Simulation summary

| Formula | Symmetry | Case | Method | Remark | Result |
|---|---|---|---|---|---|
| hexagonal Co₄InPt | P6̄m2 | - | OFR2 | - | magnetic moment per atom 1.07 μ_B/atom |
| YLuPt2In4 | Amm2 | - | DFT-PBEsol | - | calculated band gap Eg 0.00 eV |
| tetragonal Al₄Cu₂NiPt | P4/mmm | - | DFT-PBEsol | - | atomic volume 12.9 A^3/atom |
| InPbBi | Cm | - | DFT-HSE06 | - | ΔHf 0.04 eV atom⁻¹ |
| CrB-type molybdenum monoboride | - | - | DFT-r2SCAN | doubtful: the k-mesh, or the interpolation on it, may be too coarse | electronic density of states near the Fermi level (within about 0.2 eV) 0.429 states/eV per atom; mean carrier speed at the Fermi energy 5.949 10⁵ m/s |
| hexagonal C₂CrMo₃N₂ | P6̄m2 | - | DFT-PBEsol | - | electronic density of states near the Fermi level (within about 0.2 eV) 0.364 states/eV per atom |
| orthorhombic Al₄BaS₈Sr | C222 | -1% biaxial strain in the (100) plane | DFT-HSE06 | - | atomic volume 24.3 A^3/atom |
| sulvanite Cu₃S₄V | - | - | DFT-PBEsol | - | average electron effective mass 1.66 m_0 |
| Ta3Ti2W3 | Immm | +1.6% uniaxial strain along [001], other dimensions held | DFT-r2SCAN | - | average nearest-neighbour interatomic distance 2.744 Å; shortest W–neighbor distance in the first coordination shell 2.703 Å; longest W bond length in the first coordination shell 2.836 Å |
| tetragonal Al₃Co₂Fe₂Si | P4/mmm | +1% uniaxial strain along [001] | SevenNet-0 (machine-learned potential) | - | atomic volume 11.4 A^3/atom |
| rhombohedral GeIn₄Se₈Sn | R3m | - | DFT-PBEsol | - | a-axis length 8.176 Å; lattice parameter c 19.76 Å; density 5.586 g/cc; average nearest-neighbour interatomic distance 2.666 Å |
| TiTa3B4 | Pmm2 | - | DFT-PBEsol | - | electronic density of states near the Fermi level (within about 0.2 eV) 0.243 states/eV per atom |